Calculated properties

BaSrFe2O6 (space group Fm-3m) / r²SCAN / electronic density of states near the Fermi level (within about 0.2 eV): 0.140 states/eV per atom / spin polarisation near the Fermi level: 41.97 % / highest spin magnetic moment among all atomic sites: 3.430 μ_B
Hf2V3Pt (space group R-3m) / PET-OMAD-S (machine-learned potential) / lowest ω_opt(Γ) (< 0 if imaginary): 107.3 cm-1
MgCdSi2Sb4 (space group I-4) / r²SCAN / heat of formation: -0.1 eV atom⁻¹
carborundum (SiC) (space group P-6m2), -3% strain along the [0001] axis, no transverse cell relaxation / HSE / computed energy gap: 2.5 eV; vs expt.: unstrained SiC (8H, P63mc): band gap 2.86 eV (indirect, exciton gap)
V2WMo (space group Fm-3m), pressure: 6 GPa / HSEsol / lowest ω_opt(Γ) (< 0 if imaginary): 199.5 cm-1
B2 lithium auride, superlattice period 1 + 1 / SCAN / atomic volume: 15 Å³ per atom
Ag2BiAsO6 (space group C2) / r²SCAN (remark: doubtful: the cell and its end members may not have kept one structure) / alloy formation enthalpy from the C2/m parent compounds AgAsO3 and AgBiO3: 19.44 meV/atom
ZnY3N (space group Pm-3m) / HSEsol / electronic density of states near the Fermi level (within about 0.2 eV): 0.595 states/eV per atom / modulus of rigidity (Hill average): 69.68 GPa / Hill-averaged Young's modulus: 166.2 GPa / elastic stiffness coefficient c11: 188.6 GPa / elastic stiffness coefficient c12: 40.75 GPa / elastic stiffness coefficient c44: 67.01 GPa
TaZr2CN2 (space group Imm2) / TM / atomic volume: 12 Å³ per atom
Sc3Co6CdIn2 (space group C2/m) / r²SCAN / lowest ω_opt(Γ) (< 0 if imaginary): 83.81 cm-1
CsIrTe2 (space group P63/mmc) / LDA (remark: without LO-TO splitting) / highest-frequency Γ mode without LO–TO splitting: 181 cm-1
ZrNbGe2Sb2 (space group P4mm), -1% biaxial strain in the (001) plane / rev-vdW-DF2 / electronic density of states near the Fermi level (within about 0.2 eV): 0.304 states/eV per atom / energy relative to the unstrained structure: 2.801 meV/atom / half-trace of the in-plane stress tensor (compression negative): -2.284 GPa
LiSi2Sb3 (space group Imm2) / optB86b-vdW / heat of formation: 0.1 eV atom⁻¹
Zn2Ge2P2SbAs (space group P1), +2.4% biaxial strain parallel to (001) / GGA-PBEsol / atomic volume: 23 Å³ per atom
HgZnTe2 (space group R3m) / r²SCAN / atomic volume: 32 Å³ per atom
WRuNi2 (space group P4/mmm) / r²SCAN (remark: doubtful) / mean magnitude of the group velocity on the Fermi surface: 2.813 10⁵ m/s